pristine Ru(0001), surface Ru atom (bonded to H and 9 Ru; level with the adsorbate-free surface's top heavy atom) beside intact adsorbed Hf(NEtMe)4, coverage 0.63 per nm²
functional: PBEsol ΔSCF on r²SCAN+rVV10 geometries
remark: its lab check passed, but had no case like this
E$_B$(Ru 3d5/2) (E$_F$ = 0, calibrated to one experimental line): 279.71 eV
Ru 3d5/2 relative binding energy (substrate line set to zero): -0.28 eV